Calculated properties

K2VMnH6 (Fm-3m); r²SCAN; net magnetization: 0.80 Bohr magnetons per atom
Ga$_3$ZnV$_4$ (P$\bar{4}$m2, No. 115); GGA-PBEsol; net magnetization: 0.00 Bohr magnetons per atom
Cr3MnAl2 (P4mm); r²SCAN; net magnetization: 0.11 Bohr magnetons per atom
Ta4Ge (P4/nbm); r²SCAN; net magnetization: 0.00 Bohr magnetons per atom
Ga$_2$GeWN$_4$ (P3m1, No. 156); r²SCAN; net magnetization: 0.00 Bohr magnetons per atom
FeZn$_2$CuTe$_4$ (I$\bar{4}$2m, No. 121); r²SCAN+rVV10; net magnetization: 0.00 Bohr magnetons per atom
PtCaBaAs$_2$ (Cmc2$_1$, No. 36); r²SCAN; net magnetization: 0.00 Bohr magnetons per atom
Al$_4$Pd$_2$Fe (R$\bar{3}$m, No. 166); r²SCAN; net magnetization: 0.00 Bohr magnetons per atom
ordered CsSn$_{0.5}$Ge$_{0.5}$Cl$_3$ (Fm$\bar{3}$m, No. 225); HSEsol; net magnetization: 0.00 Bohr magnetons per atom
InC (Pma2); r²SCAN+rVV10; net magnetization: 0.00 Bohr magnetons per atom
Ag$_2$LiF$_6$ (P3, No. 143); r²SCAN (remark: the magnetic order is undecided); net magnetization: 0.04 Bohr magnetons per atom
PtY (Pm$\bar{3}$m, No. 221); r²SCAN; net magnetization: 0.00 Bohr magnetons per atom
Fe$_3$NiO$_6$ (P2$_1$, No. 4); r²SCAN+U; net magnetization: 0.00 Bohr magnetons per atom
LiAlC$_2$O$_6$ (R$\bar{3}$, No. 148); r²SCAN; net magnetization: 0.00 Bohr magnetons per atom
L12 Fe$_3$Ge; r²SCAN; net magnetization: 1.95 Bohr magnetons per atom; vs measured: saturation moment per atom = 1.65 μB (cubic)
MnLaSiB$_3$ (I4/mmm, No. 139); r²SCAN; net magnetization: 0.00 Bohr magnetons per atom
BaCuGaP2 (Imma); HSE; net magnetization: 0.00 Bohr magnetons per atom
Cu$_5$BO$_3$Se (P2$_1$/c, No. 14); r²SCAN+rVV10; net magnetization: 0.00 Bohr magnetons per atom
Ru$_2$TiO$_7$ (P2$_1$2$_1$2, No. 18); r²SCAN+rVV10; net magnetization: 0.00 Bohr magnetons per atom
Gd$_3$O$_4$ (Pnma, No. 62); r²SCAN+rVV10; net magnetization: 0.00 Bohr magnetons per atom
In$_2$GdO$_4$ (C2/m, No. 12); r²SCAN; net magnetization: 0.00 Bohr magnetons per atom
RuFe (P6$_3$/mmc, No. 194); r²SCAN; net magnetization: 0.00 Bohr magnetons per atom
TiLi$_6$Si (P4/mbm, No. 127); r²SCAN; net magnetization: 0.00 Bohr magnetons per atom
Ta$_3$Te$_5$ (P2$_1$/m, No. 11); r²SCAN+rVV10 (remark: the magnetic order is undecided); net magnetization: 0.03 Bohr magnetons per atom
HfCaO (Pmmn, No. 59); r²SCAN (remark: the magnetic order is undecided); net magnetization: 0.01 Bohr magnetons per atom
V$_2$GaO$_4$ (I$\bar{4}$m2, No. 119); HSE; net magnetization: 0.00 Bohr magnetons per atom
Fe3Zn (Fm-3m); r²SCAN; net magnetization: 1.98 Bohr magnetons per atom
BeFe$_3$Sc$_3$Si$_2$ (P$\bar{6}$2m, No. 189); r²SCAN; net magnetization: 0.75 Bohr magnetons per atom
VRuYO$_6$ (Pmna, No. 53); r²SCAN; net magnetization: 0.00 Bohr magnetons per atom
ZnP$_4$ (P2$_1$/c, No. 14); LAK; net magnetization: 0.00 Bohr magnetons per atom
Co$_2$FeZr$_3$N (Fd$\bar{3}$m, No. 227); r²SCAN; net magnetization: 0.66 Bohr magnetons per atom
RuSF$_2$ (Pc, No. 7); r²SCAN+rVV10 (remark: the magnetic order is undecided); net magnetization: 0.12 Bohr magnetons per atom